{"formula": "CaSn2As2", "sg": "No. 166", "xc": "G0W0 from r²SCAN", "lifetime of electrons at 2 eV by G0W0 [fs]": 19.6, "inelastic mean free path of electrons at 2 eV by G0W0 [nm]": 9.8, "inelastic mean free path of electrons at 5 eV by G0W0 [nm]": 1.6}